Simulation summary

With MACE-MPA-0 (machine-learned potential), we obtain for Sr2PtRh3 [R-3m, no. 166] a lowest Γ-point phonon frequency excluding acoustic modes (imaginary reported as negative) of 95.04 cm-1.